With GGA-PBEsol, we obtain for tetragonal Sc5Te4 in #87 a K0 of 45 GPa. With r2SCAN+rVV10, we obtain for cubic Zr3GaN4 in #221 a formation enthalpy of -1.47 eV per atom.